First-principles data

According to DFT-LDA, triclinic InScSiGeO7 (No. 1) (remark: doubtful: it includes the strain energy of another functional's geometry) has a mixing energy relative to ScInSi2O7 and ScInGe2O7 in the C2 structure of 4.638 meV/atom.